With r²SCAN+rVV10, we obtain for AgNi$_{3}$As$_{3}$ (space group P3m1) a theoretical density of 7.99 g/cm3, a formation energy ΔE$_{cp}$ relative to the most competing phases of 165 meV per atom, a cohesive energy E$_{c}$ of 3.98 eV atom⁻¹ and a N(E$_{F}$) of 0.48 per eV per atom.
Calculations on rocksalt strontium telluride (space group Fm$\bar{3}$m) with r²SCAN+rVV10 yield a theoretical density of 4.83 g/cm3, a formation energy ΔE$_{cp}$ relative to the most competing phases of -338 meV per atom and a cohesive energy E$_{c}$ of 4.26 eV atom⁻¹. In the lab, SrTe (Fm-3m) shows a density of 4.83 g/cm³ (rock-salt) and a cohesive energy of 165 kcal/mol.
With DFT (r2SCAN), we obtain for Hf3Ti2N6 (space group C2/m) a theoretical density of 9.40 g/cm3, a formation energy ΔE$_{cp}$ relative to the most competing phases of 115 meV per atom, a cohesive energy E$_{c}$ of 6.98 eV atom⁻¹ and a N(E$_{F}$) of 0.29 per eV per atom.
With DFT (r2SCAN), we obtain for MoNb$_{5}$Sb$_{2}$ (space group P$\bar{4}$m2) a theoretical density of 9.26 g/cm3, a formation energy ΔE$_{cp}$ relative to the most competing phases of -3 meV per atom, a cohesive energy E$_{c}$ of 5.68 eV atom⁻¹ and a N(E$_{F}$) of 0.38 per eV per atom.
With DFT (r2SCAN), we obtain for Ti$_{2}$Co$_{3}$YN$_{4}$ (space group P2/m) a theoretical density of 6.44 g/cm3, a formation energy ΔE$_{cp}$ relative to the most competing phases of 208 meV per atom, a cohesive energy E$_{c}$ of 5.68 eV atom⁻¹ and a N(E$_{F}$) of 0.33 per eV per atom.
With DFT (r2SCAN), we obtain for Ta6PdC5 (space group P63/mmc) a theoretical density of 14.26 g/cm3, a formation energy ΔE$_{cp}$ relative to the most competing phases of 41 meV per atom, a cohesive energy E$_{c}$ of 8.13 eV atom⁻¹ and a N(E$_{F}$) of 0.27 per eV per atom.
With r²SCAN+U, we obtain for Gd3TiO6 (space group P21/c) a theoretical density of 7.67 g/cm3 and a formation energy ΔE$_{cp}$ relative to the most competing phases of 86 meV per atom.
Calculations on TiCeGe$_{2}$ (space group P4/mmm) with DFT (r2SCAN) yield a theoretical density of 6.47 g/cm3, a formation energy ΔE$_{cp}$ relative to the most competing phases of 174 meV per atom, a cohesive energy E$_{c}$ of 4.72 eV atom⁻¹ and a N(E$_{F}$) of 0.84 per eV per atom.
Calculations on VMnLi$_{10}$O$_{7}$ (space group P3m1) with r²SCAN+U yield a theoretical density of 2.97 g/cm3 and a formation energy ΔE$_{cp}$ relative to the most competing phases of 40 meV per atom.
Calculations on ordered ZnTe$_{0.5}$S$_{0.5}$ (space group Pca2$_{1}$) with r²SCAN+rVV10 yield a theoretical density of 5.16 g/cm3, a formation energy ΔE$_{cp}$ relative to the most competing phases of 37 meV per atom and a cohesive energy E$_{c}$ of 2.95 eV atom⁻¹.
With r²SCAN+rVV10, we obtain for NiMgGe$_{3}$As$_{4}$ (space group P$\bar{1}$) (no spin) a theoretical density of 5.28 g/cm3, a cohesive energy E$_{c}$ of 3.65 eV atom⁻¹ and a N(E$_{F}$) of 0.117 per eV per atom.
Calculations on SmFe4Al8 (space group P1) with DFT (r2SCAN) yield a theoretical density of 5.03 g/cm3, a formation energy ΔE$_{cp}$ relative to the most competing phases of 36 meV per atom and a N(E$_{F}$) of 0.44 per eV per atom.